Calculated properties

Ga7P3Bi2Sb2 (R3m)
functional: rev-vdW-DF2
computed band gap: 0.0 eV

MgNiPtZn (F-43m, no. 216)
functional: DFT (LDA)
computed band gap: 0.0 eV

MgCa3O4 (Pmmm, no. 47)
functional: DFT-HSE06
computed band gap: 5.6 eV

CaMg3La2 (P4/mmm, no. 123)
functional: sX-LDA
computed band gap: 0.0 eV

SrAl2S4 (I422, no. 97), lattice parameters set to BaAl2S4 values
functional: DFT-HSE06
computed band gap: 4.7 eV

Ag2HgSiS3Se (Cm, no. 8)
functional: evGW0@PBEsol
computed band gap: 1.1 eV

K5H4Cl (Immm, no. 71), lattice parameters set to Rb5H4Cl values
functional: DD-PBE0
computed band gap: 6.3 eV

HfTiWCu (Imm2, no. 44)
functional: DFT-HSE06
computed band gap: 0.0 eV

Tb2O2S (P-3m1, no. 164)
functional: DFT-HSE06
computed band gap: 0.0 eV

Hf3Ni2Ga (P4/mmm, no. 123)
functional: HISS
computed band gap: 0.0 eV

BaGa (R-3m, no. 166), +3% uniaxial deformation along [11-20]
functional: HISS
computed band gap: 0.0 eV

CaAl2O4 (Fd-3m)
functional: MS0
computed band gap: 4.8 eV